r²SCAN+rVV10 with HSE06 band edges run on C2H9BKN (No. 14), C vacancy (V_C), Wyckoff 4e, x = 0.35, y = 0.19, z = 0.96, equilibrated with the competing phases the compound would decompose into finished: formation energy with Fermi level at valence band top (charge 0) = 0.45 eV, formation energy with Fermi level at valence band top (charge -2) = 10.96 eV
r²SCAN with HSE06 band edges run on ZnInGaO4 (No. 160), Li substitutional on Ga (Li_Ga) finished: unpaired electrons (charge +2) = 0.00, unpaired electrons (charge 0) = 0.00, unpaired electrons (charge -1) = 1, unpaired electrons (charge -2) = 0.00